Simulation summary

optB88-vdW predicts that a 2D sheet of TaFeSe4 (Cm, No. 8) (4 layers) (remark: doubtful) has a calculated energy gap of 0.00 eV.
PBE0@PBE predicts that tetragonal zirconium(IV) oxide (100) (3.6 Å film) has a calculated energy gap of 6.13 eV. When bulk ZrO2 (tetragonal, P42/nmc) is measured, the band gap is 5.8 eV.
DFT (PBE) predicts that ordered AlP0.5As0.25Sb0.25 (010) (Cm, No. 8) (6.1 Å film) has a calculated energy gap of 0.21 eV.
HSE06@PBE predicts that ordered Ga0.75Al0.25N (Pmc2_1, No. 26) has a calculated energy gap of 3.47 eV. Experimentally, Ga0.75Al0.25N (alloy) has an optical gap of 4.2 eV (film, nanostructure, 10 K, approximate absorption edge, waveguide layer in GaN quantum dot heterostructure, photoluminescence excitation).